DFT results

DFT-HSE06 gives In4PAsSb2 in C2, no. 5 (remark: doubtful: it includes the strain energy of another functional's geometry) an energy relative to the I-42m ordering of -20.13 meV/atom.
DFT-HSE06 predicts that Cu2ZnGeTe4 in C2, no. 5 (remark: doubtful: it includes the strain energy of another functional's geometry) has an energy relative to the I-42m ordering of -3.629 meV/atom.
DFT-r2SCAN predicts that In4AsSb3 in Pmm2, no. 25 has an energy relative to the I-42m ordering of 2.022 meV/atom.
DFT (LDA) predicts that Cd4AsSe2I in C2, no. 5 (remark: doubtful: it includes the strain energy of another functional's geometry) has an energy relative to the I-42m ordering of -3.367 meV/atom.
N12 predicts that MgHg2ZnSe4 in C2, no. 5 (remark: doubtful: it includes the strain energy of another functional's geometry) has an energy relative to the I-42m ordering of -2.959 meV/atom.
HSE03 gives Rb2ZnGeSe4 in P4/nbm, no. 125 (remark: doubtful: it includes the strain energy of another functional's geometry) an energy relative to the I-42m ordering of 10.33 meV/atom.
WC predicts that Cu2GaAlS4 in Ama2, no. 40 (remark: doubtful: it includes the strain energy of another functional's geometry) has an energy relative to the I-42m ordering of 42.46 meV/atom.
DFT-HSE06 predicts that Cs4SrCaMg2Bi4 in P1 (remark: doubtful: it includes the strain energy of another functional's geometry) has an energy relative to the I-42m ordering of -1.740 meV/atom.